Computed values

Calculations on the Sc_{Si}–Mg_{Si} pair in 4H-SiC (4H polytype, charge 0, spin 3/2, on the hexagonal site of Si and the quasi-cubic site of Si, about Cs symmetry, nucleus: C with 3 Si at 1.85 to 1.86 Å and 1 Mg at 2.11 Å, 3.29 Å from the atom with the most spin, mean of 2 alike) with r2SCAN on HSE06 geometries (remark: the ground state is unsure) yield an atomic spin population (Voronoi partitioning) of 0.380 electrons.